HSE06 on r2SCAN geometries gives a Zn atom (bonded to 4 O; 3.42 Å from the defect) at an O vacancy holding one H (charge -1; as H on metal; the missing O was bonded to 1 Ga and 2 Zn; nearest metals Ga at 1.6 Å, Zn at 2.4 Å, Zn at 2.8 Å, Zn at 3.3 Å and Ga at 3.3 Å) in amorphous InGaZnO4 of low density (5.53 g/cm³) (remark: such values missed their lab check; a learned potential made the glass; metals trap two of the electrons, and in HSE06 such forms are almost never as stable as charge +1) a quadrupole coupling C_Q of ⁶⁷Zn of 29.5 MHz.
HSE06 on r2SCAN geometries predicts that a Zn atom (bonded to 4 O; to 5 O without the defect; 2.41 Å from the defect) at an O vacancy holding two H (charge +2; as one H on metal and a hydroxyl; the missing O was bonded to 1 In and 3 Zn; nearest metals Zn at 2.0 Å, Zn at 2.3 Å, Zn at 2.4 Å, In at 2.4 Å and Zn at 3.2 Å) in In-Zn-O in the amorphous phase (In:Zn at. ratio 1:3) (remark: such values missed their lab check; a learned potential made the glass) has a quadrupole coupling C_Q of ⁶⁷Zn of -26.6 MHz.
HSE06 on r2SCAN geometries predicts that a Zn atom (bonded to 4 O at 1.95 to 2.08 Å) in a-InGaZnO (In:Ga:Zn = 1:3:2) (pristine, quenched model 3) (remark: such values missed their lab check; a learned potential made the glass) has a quadrupole coupling C_Q of ⁶⁷Zn of 8.8 MHz.
r²SCAN predicts that a Zn atom (bonded to 4 O; to 5 O without the defect; 3.97 Å from the defect) at an O vacancy holding one H (charge +1; as H on metal; the missing O was bonded to 1 In, 1 Ga and 2 Zn; nearest metals Zn at 1.9 Å, In at 2.0 Å, Ga at 2.9 Å, Zn at 3.5 Å and Zn at 3.6 Å) in a-InGaZnO (In:Ga:Zn = 5:1:6) (remark: such values missed their lab check; a learned potential made the glass; includes a lasting rearrangement of the glass) has a quadrupole coupling C_Q of ⁶⁷Zn of 26.0 MHz and a field-gradient asymmetry η of 0.80.
r²SCAN predicts that a Zn atom (bonded to 4 O; 3.60 Å from the defect) at an O vacancy (charge +2; the missing O was bonded to 2 Ga and 1 Zn; nearest metals Zn at 2.6 Å, Ga at 3.0 Å, Zn at 3.1 Å, Ga at 3.1 Å and In at 3.1 Å) in a-InGaZnO (In:Ga:Zn = 1:1:4) (remark: such values missed their lab check; a learned potential made the glass; includes a lasting rearrangement of the glass) has a quadrupole coupling C_Q of ⁶⁷Zn of 13.4 MHz and a field-gradient asymmetry η of 0.88.
r²SCAN predicts that a Zn atom (with a share of the trapped electrons; neighbours O at 2.00, 2.07 and 2.21 Å; nearest metal Zn at 2.58 Å; 1.59 Å from the defect) at an O vacancy (charge 0; the missing O was bonded to 1 Ga and 3 Zn; nearest metals Zn at 1.4 Å, Zn at 1.6 Å, Zn at 2.0 Å, Ga at 2.5 Å and Zn at 2.9 Å) in a-InGaZnO (In:Ga:Zn = 1:3:6) (remark: such values missed their lab check; a learned potential made the glass) has a quadrupole coupling C_Q of ⁶⁷Zn of 21.1 MHz and a field-gradient asymmetry η of 0.44.
HSE06 on r2SCAN geometries predicts that a Zn atom (with a share of the trapped electrons; neighbours O at 1.94, 2.02 and 2.02 Å; nearest metal In at 2.66 Å; 1.62 Å from the defect) at an O vacancy (charge 0; the missing O was bonded to 1 In, 1 Ga and 2 Zn; nearest metals Zn at 1.6 Å, In at 1.9 Å, Zn at 2.3 Å, Ga at 2.5 Å and Zn at 3.2 Å) in a-InGaZnO (In:Ga:Zn = 1:1:2) (remark: such values missed their lab check; a learned potential made the glass; it may ionize in a larger cell; includes a lasting rearrangement of the glass; the sign means little, as η is near 1) has a quadrupole coupling C_Q of ⁶⁷Zn of -14.8 MHz and a field-gradient asymmetry η of 0.94.
r²SCAN predicts that a Zn atom (neighbours O at 1.87, 1.93 and 1.96 Å; nearest metal Zn at 3.13 Å; 2.93 Å from the defect) at interstitial H (charge +1; as a hydroxyl; nearest metals Zn at 2.3 Å, Ga at 2.4 Å, Zn at 2.9 Å, Zn at 3.0 Å and In at 3.0 Å) in a-InGaZnO (In:Ga:Zn = 2:1:1) (remark: such values missed their lab check; a learned potential made the glass; the structure isn't a minimum in HSE06) has a quadrupole coupling C_Q of ⁶⁷Zn of 50.4 MHz and a field-gradient asymmetry η of 0.26.